Simulation summary

Sc$_3$Zr$_2$Sb$_3$ (#193)
functional: GGA-PBE
net magnetic moment μ: 0.00 μB/atom

Pb$_5$Fe$_2$O$_7$Cl$_2$ (#139)
functional: r2SCAN meta-GGA
net magnetic moment μ: 0.00 μB/atom

KVOF$_3$ (#38)
functional: r2SCAN+rVV10
net magnetic moment μ: 0.00 μB/atom

pyrite iridium(IV) sulfide
functional: r2SCAN meta-GGA
remark: the magnetic order is undecided
net magnetic moment μ: 0.22 μB/atom

Pd3Zn (I4/mmm)
functional: r2SCAN meta-GGA
net magnetic moment μ: 0.00 μB/atom

GdNiP (#187)
functional: r2SCAN meta-GGA
net magnetic moment μ: 2.44 μB/atom

SrBeGe (#187)
functional: r2SCAN meta-GGA
net magnetic moment μ: 0.00 μB/atom

hexagonal CeRu3B2 (P6/mmm)
functional: GGA-PBE
net magnetic moment μ: 0.00 μB/atom

NaSi2B12O5 (C2/m)
functional: r2SCAN+rVV10
net magnetic moment μ: 0.00 μB/atom

NaLu$_2$TaO$_6$ (#4)
functional: r2SCAN+rVV10
net magnetic moment μ: 0.00 μB/atom

LiIr(SO$_4$)$_2$ (#12)
functional: r2SCAN meta-GGA
net magnetic moment μ: 0.00 μB/atom

heterogenite (cobalt oxide hydroxide) (#166)
functional: r2SCAN meta-GGA
net magnetic moment μ: 0.00 μB/atom

CuSe2Br (P21/c)
functional: r2SCAN+rVV10
net magnetic moment μ: 0.00 μB/atom

RaTe2 (C2/c)
functional: r2SCAN meta-GGA
net magnetic moment μ: 0.00 μB/atom

zinc carbodiimide (ZnCN$_2$) (#122)
functional: r2SCANh
net magnetic moment μ: 0.00 μB/atom

AgIrF$_6$ (#2)
functional: r2SCAN meta-GGA
remark: the magnetic order is undecided
net magnetic moment μ: 0.25 μB/atom

TaCo$_2$B (#14)
functional: r2SCAN meta-GGA
net magnetic moment μ: 0.00 μB/atom

RbCu$_2$F$_6$ (#141)
functional: r2SCAN meta-GGA
net magnetic moment μ: 0.00 μB/atom

SrCa2Mn6P6 (R-3)
functional: r2SCAN+rVV10
net magnetic moment μ: 0.00 μB/atom

rhombohedral RbCaU2S4 (R-3m)
functional: GGA-PBE
net magnetic moment μ: 0.74 μB/atom

ScMnCoRu (#216)
functional: r2SCAN meta-GGA
net magnetic moment μ: 0.00 μB/atom

BaCr$_2$Te$_4$ (#11)
functional: r2SCAN meta-GGA
remark: the magnetic order is undecided
net magnetic moment μ: 0.86 μB/atom

RbCuI$_4$ (#84)
functional: r2SCAN meta-GGA
net magnetic moment μ: 0.00 μB/atom

KSrTaO$_4$ (#1)
functional: HSE06 hybrid DFT
net magnetic moment μ: 0.00 μB/atom

PmHBr$_2$ (#194)
functional: rev-vdW-DF2
remark: 4f moments left out
net magnetic moment μ: 0.00 μB/atom

CsBiCl6 (R-3m)
functional: r2SCAN+rVV10
net magnetic moment μ: 0.00 μB/atom

Rh2O3(II)-type iron sesquioxide
functional: HSE06 hybrid DFT
net magnetic moment μ: 0.00 μB/atom
experimental value: Fe2O3 (γ, spinel, Fd-3m): saturation moment per atom 0.46 μB

hexagonal rhenium diboride
functional: GGA-PBE
net magnetic moment μ: 0.00 μB/atom

monoclinic Ca3EuN2H2 (Pm)
functional: r2SCAN meta-GGA
net magnetic moment μ: 0.88 μB/atom

Ba$_4$Cu$_3$WO$_{12}$ (#166)
functional: r2SCAN meta-GGA
net magnetic moment μ: 0.00 μB/atom

Ba$_2$Ag$_6$Al$_{11}$ (#166)
functional: r2SCAN meta-GGA
net magnetic moment μ: 0.00 μB/atom

Ag2PSe3 (R-3)
functional: r2SCAN+D4
net magnetic moment μ: 0.00 μB/atom